Computed values

1. Co(CO)4(ads) → Co(CO)3(ads) + CO(ads) on CoSi2(111) (Si termination, I precoverage 5.4 nm⁻²), in-plane cell area 1.12 nm²: RPBE//rev-vdW-DF2 (remark: the barrier may be too high, as the path starts above the reactants' lowest state; the reactant is unbound in this method, so this means little) forward barrier Ea,fwd, referenced to the adsorbed reactant 0.63 eV
2. the product complex of the gas-phase ligand exchange Mo(CH3)3Cl2 + Al(CH3)3 → Mo(CH3)4Cl + Al(CH3)2Cl, doublet: ωB97X-D3(BJ) molybdenum–chlorine distance for the bond that the reaction cleaves 2.55 Å, bond order (Mayer) of the Mo–Cl bond broken on going from reactants to products 0.57, aluminum–carbon distance for the bond that the reaction cleaves 3.81 Å, bond order (Mayer) of the Al–C bond broken on going from reactants to products 0.00, r_Mo–C (bond formed during the reaction) 2.10 Å, MBO(Mo–C) for the bond formed during the reaction 1.13
3. elementary step MoOCl4* → MoOCl3* + Cl* on CO-covered Mo(321) with 7.2 preadsorbed CO per nm², in-plane cell area 1.11 nm²: rev-vdW-DF2 (remark: this method missed its lab check on clean surfaces' barriers; the layer rearranges into a higher form than its reference, and a lower one may exist; any barrier to entering the layer is left out) ETS relative to the gas-phase reactant -4.15 eV
4. otherwise clean InN(10-10), reaction NH3(g) + Cl* → NH2* + HCl(g) (exchange with a surface group; the molecule's H atom bonds to the surface group's Cl atom, and the rest of the molecule stays on the surface) at a surface In atom, a neighbouring N bears H, 1.61 nm² cell: r2SCAN+rVV10 (remark: not checked against measurements; a higher saddle may lie on the way; the barrier may be largely the molecule's release from another site; the products lie above the transition state; the saddle covers only part of the step; the saddle may be that of another motion) activation barrier relative to the adsorbed state 1.31 eV, apparent barrier referenced to separated reactants -0.41 eV, energetic span δE, max(Ej − Ei) with state j after state i, desorption included 2.70 eV
5. a 5-atom W cluster on bare RuAl(110), unreacted with the surface: RPBE (remark: the same calculation in r2SCAN+rVV10 missed its lab check) energy difference between heaped or upright and flat-lying structures (former minus latter) -0.53 eV
6. amorphous In-Zn mixed oxide with a molar In-to-Zn ratio of 1:3, O atom (bonded to 3 In and 1 Zn at 2.13 to 2.28 Å), quenched structure 5, no defects: LAK on r2SCAN geometries (remark: such values missed their lab check; a learned potential made the glass) ¹⁷O quadrupolar coupling constant C_Q -2.68 MHz
7. wurtzite AlN (P63mc), Si on Al's site next to interstitial N, charge +1, Cs symmetry, local vibrational mode: the 2nd highest of 2, mostly of atoms other than the defect's N and Si, in a phonon gap: PBEsol at r2SCAN's lattice (remark: its lab check passed, but had no case like this) harmonic wavenumber 596 cm^-1
8. dimerized Si(100)-(2×1), θ(H) = 1 ML, one H on every dimer atom, reaction Si-H* + Cu(hfac)2 → Si-Cu(hfac)* + Hhfac (ligand exchange on a hydrogen-ended surface), A = 1.18 nm² per surface cell: r2SCAN+rVV10 (remark: not checked against measurements; crowded by its periodic images) activation barrier relative to the adsorbed state 1.20 eV, apparent barrier referenced to separated reactants 0.34 eV, activation energy of the reverse reaction starting from the adsorbed products 0.62 eV
9. Cu (Fm-3m), randomly distributed substitutional Mo on Cu sites, defect-to-lattice-site ratio 2.9:100, initial spin moments aligned parallel, no thermal displacements, directional average: r2SCAN + Kubo-Greenwood on PBEsol geometries (remark: over 15% unsure, as the sampled cells differ; this functional tends to overestimate metals' moments; relaxed without spin) residual electrical resistivity of the up-spin subband alone (initial moments taken as spin up) 80 micro-ohm cm, ρ0↓ (↓ = spin antiparallel to the starting moments) 81 micro-ohm cm
10. stibnite (Sb2S3), point defect Br_S, 4c Wyckoff site, 3 Sb neighbors, mean distance 2.75 Å: HSE06 (remark: this method missed its lab check) most positive thermodynamically stable charge state 1 e, lowest charge state that is stable -1 e
11. MoC (P-6m2), vacancy-assisted Pt migration, C-substitutional, in a pair with V_C, rich limits at Δμi = 0 or zero vacancy formation energy, whichever is reached first, without other compounds: RPBE on r2SCAN geometries (remark: the same calculation in r2SCAN missed its lab check; an upper bound; diffusion in real samples may be far faster) Ea for diffusion, equilibrium cv, Mo-rich 3.50 eV, Ea for diffusion, equilibrium cv, C-rich 3.87 eV
12. additional Y atom dissolved in a-SiC:H (42% H), charge state q = +1, electron chemical potential at midgap, average over the cells' most stable sites: HSE06 on r2SCAN geometries (remark: not checked against measurements; the glass is a bond-switching model) solution energy relative to a free yttrium atom -3.43 eV
13. HF-mediated Si–N bond scission in aqueous solution at a Si(OH)-NH vertex of the Si4(NH)6 cage (silicon nitride cluster model, H on the other vertices), 3 additional explicit water molecules, 1 M etchant, associative pathway, not the lowest path found: LC-ωPBE-D3(BJ)/SMD//B3LYP-D4 (remark: this method missed its lab check; ωB97M-V's Si-N barriers are far below those from measured etch rates) activation free energy at 25 °C (largest rise from the reactants or any earlier minimum) 18.8 kJ/mol
14. Bi_4 cluster on the clean TiC(100) surface, lowest-energy 2D structure, lying flat: r2SCAN+rVV10 shortest Bi-Bi distance in the cluster 3.04 Å, distance to the nearest surface C atom 2.26 Å, cluster charge by Bader (QTAIM) partitioning 0.46 e, total Hirshfeld spin moment of the cluster 0.0 μB, metal–support adhesion energy of the whole cluster, with the free cluster held in its adsorbed shape (positive if bound) 7.50 eV
15. (NH2 + H)/GaN(10-10) (1 NH2 per top Ga site, 1 H per top N site), etch step *Ga + *NH2 + HCl(g) + H2O(g) → *Ga-Cl + H2O(g) + NH3(g) (HCl turning NH2 into NH3, with H2O as the proton's relay), simulation cell of 0.99 nm²: rev-vdW-DF2//r2SCAN+rVV10 (remark: not checked against measurements; a higher saddle may lie on the way; a lower path may exist; the saddle covers only a later part of the step) E_act (measured from the beginning of the reaction pathway) 1.13 eV, ΔE‡ measured from the separated reactants -0.89 eV
16. P in place of one Ru atom 2.3 Å below the Ru(10-11) surface: rev-vdW-DF2 height h of P above the top atoms of the bare surface -2.61 Å, Δr(P) relative to the lattice site 0.34 Å, closest phosphorus–ruthenium contact distance 2.34 Å, Bader charge on P -0.12 e, maximal displacement magnitude among host atoms 0.53 Å
17. bixbyite In2O3 (Ia-3), Te on O's site, charge +1, spin 1/2, about C1 symmetry, nucleus: Te with 1 O at 2.25 Å and 4 In at 2.55 to 3.06 Å, part of the defect and with the most spin: HSE06 (remark: this charge is never the stable one) integrated spin magnetization in the atom's Voronoi volume 0.356 electrons, net s-electron spin within the atom's projector augmented-wave sphere 0.029 electrons, Np↑ − Np↓ in the atom's PAW sphere 0.241 electrons, d-orbital spin population in the atom's PAW sphere 0.023 electrons
18. amorphous 4:1:1 indium-gallium-zinc oxide, In atom (bonded to 6 O; 3.79 Å from the defect) at an O vacancy holding one H (charge -1; as H on metal; the missing O was bonded to 4 In; nearest metals In at 1.9 Å, In at 1.9 Å, In at 2.2 Å, In at 2.7 Å and In at 3.9 Å): HSE06 on r2SCAN geometries (remark: such values missed their lab check, which had only other elements; a learned potential made the glass; it may ionize in a larger cell; metals trap two of the electrons, and in HSE06 such forms are almost never as stable as charge +1) C_Q(¹¹⁵In) 213 MHz
19. zinc blende AlN with Ga on 4.17% of the cation sites and La on 4.17% of the cation sites, stress-free, one quasi-random Al44Ga2La2N48 cell: PBEsol (remark: the same calculation in HSE06 missed its lab check) calculated Eg (counting any defect levels) 2.67 eV
20. chlorinated monoclinic HfO2(-111), with 9.2 Cl per nm², ligand transfer Cl* + Hacac → acac* + HCl, which hands acac to a top Hf atom (originally bonded to 4 O and 3 Cl), 1.31 nm² cell: r2SCAN+rVV10 (remark: a far lower form of the product probably exists; includes the strain of a crowded layer) length of the O–Hf bond formed in the reaction, in the product geometry 2.09 Å
21. amorphous InGaZnO4 with 6.9 OH per nm², band of the symmetric Al-C stretch of CH3 bonded to Al (mixed with the rock of CH3 bonded to Al; one mode per cell) at the reacting site before the step O-H* + O-AlMe2* → (O)2AlMe* + CH4 (earlier: AlMe3 monomer binds at O-H and loses Me as CH4), 1.2 nm² cell: rev-vdW-DF2 (remark: such values missed their lab check in r2SCAN+rVV10; one small patch, and a learned potential made the glass) harmonic wavenumber 575 cm^-1
22. gaseous Hf(OMe)4(thf), name: tetramethoxo(tetrahydrofuran)hafnium: binary-encounter-Bethe (BEB) theory on Hartree-Fock orbitals with an ωB97M-V threshold (remark: not checked against measurements) σ_ion (total, electron impact, 70 eV) 32.2 Å², σ_ion (total, electron impact, 100 eV) 32.2 Å², σ_ion (total, electron impact, 200 eV) 26.6 Å², σ_ion (total, electron impact, 500 eV) 16.1 Å², σ_ion (total, electron impact, 1000 eV) 9.85 Å²
23. Nb2N (P-31m), O trapped at a vacancy of N, the lowest of the inequivalent N sites, O next to 6 Nb, including the vacancy's formation, O taken from O2 gas, removed N referred to the pure element: RPBE on rescaled r2SCAN geometries (remark: not checked against measurements) dissolution energy neglecting zero-point vibrations -0.60 eV, solution energy E_sol with r²SCAN ZPE -0.56 eV
24. gaseous MoCl2(CO), name: carbonyldichloromolybdenum: binary-encounter-Bethe (BEB) theory on G0W0 levels//ωB97X-D3(BJ) (remark: not checked against measurements; a ground state's spin is unsure) σ_ion (total, electron impact, 70 eV) 15.4 Å², σ_ion (total, electron impact, 100 eV) 14.9 Å², σ_ion (total, electron impact, 200 eV) 11.8 Å², σ_ion (total, electron impact, 500 eV) 6.91 Å², σ_ion (total, electron impact, 1000 eV) 4.19 Å²
25. short-circuited Ir(111)/Hf0.5Zr0.5O2(111)/Ir(111) capacitor with the film in the ferroelectric Pca2_1 phase, 6 cation planes thick, ordered alloy, fcc Ir strained to fit the film, abrupt single-domain model, polarization counted from cubic fluorite, with 1/2 O added and 1/2 H added for each outermost cation at its top interface, polarized toward the top interface, at the interface that the polarization points toward: r2SCAN+rVV10 (remark: not checked against measurements; the film reconstructed here) 2D density of H(film)···Ir(electrode) close contacts 2.2 per nm², shortest H(film)–Ir(electrode) distance 1.59 Å, average H(film)–Ir(electrode) contact distance 1.59 Å, 2D density of O(film)···Ir(electrode) close contacts 8.8 per nm², shortest O(film)–Ir(electrode) distance 1.95 Å, average O(film)–Ir(electrode) contact distance 2.06 Å
26. amorphous Ga-Zn mixed oxide with a molar Ga-to-Zn ratio of 2:1, O atom (bonded to 2 Ga and 1 Zn at 1.82 to 2.02 Å), quenched structure 3, no defects: r2SCAN with semicore states (remark: such values missed their lab check; a learned potential made the glass) ¹⁷O quadrupolar coupling constant C_Q 4.08 MHz
27. In at the Σ5 (310)[001] symmetric tilt grain boundary in fcc Ir, one solute atom per 0.94 nm²: r2SCAN (remark: not checked against measurements) surface segregation energy from a substitutional site in bulk Ir, solute at its most stable site on either fracture surface (negative if bound) -2.69 eV
28. SiO2 (amorphous, surface OH: 4.1 nm⁻²), those unreacted O-H bonds that were held in place (3 per cell) around the step O-H* + O-Hf(NEtMe)3* → (O)2Hf(NEtMe)2* + HNEtMe (earlier: Hf(NEtMe)4 binds at O-H and loses NEtMe as HNEtMe), in-plane cell area of 1.5 nm²: finite-field PBEsol (remark: not checked against measurements; one small patch, and a learned potential made the glass; each bond is taken as a local mode) combined infrared band strength of their stretches prior to the step, for polarisation normal to the surface 57 km/mol
29. single Fe adatom at a square-microfacet (A-type) step on the Pd(111) surface: transition-state theory on RPBE with PBEsol's prefactor (remark: the same calculation in r2SCAN+rVV10 missed its lab check on barriers; the adatom is metastable, as it's lower once it enters or rearranges the surface; the slab's magnetism may be an artefact) rate constant k(25 °C) per path for descent of the step by hopping 51 s⁻¹, rate constant k(100 °C) per path for descent of the step by hopping 7400 s⁻¹, rate constant k(250 °C) per path for descent of the step by hopping 2.2e+06 s⁻¹, rate constant k(400 °C) per path for descent of the step by hopping 5e+07 s⁻¹
30. WC (P-6m2), point defect Fe_i: r2SCAN Bader charge on Fe -0.13 e, magnetic moment on the Fe atom 0.84 μB, relaxation volume 13.6 Å^3, minimum Fe-C distance 1.84 Å, minimum Fe-W distance 2.32 Å
31. third transition state in the aqueous cleavage of the Si-H bond of SiH2(GeH3)-H (a cluster model of SiGe) by OH⁻ with N(CH3)4⁺, 3 further explicit waters, etchant at 1 mol/L, its parts already together, associative path; at this point: H transfer: ωB97M-V/SMD//B3LYP-D4 IAO-derived charge of the silicon center 0.89 e, intrinsic atomic orbital (IAO) charge of the departing hydrogen -0.44 e
32. MgZn3Se4 (P-43m), point defect Ba_Zn, ordered alloy, chemical potentials referenced to the elemental phases: HSE06 (remark: not checked against measurements) midgap formation energy -0.83 eV, defect charge state q (EF at midgap) 0.00 e, formation energy in the +1 charge state with the Fermi level at the valence band maximum -0.87 eV, formation energy in the 0 charge state with the Fermi level at the valence band maximum -0.83 eV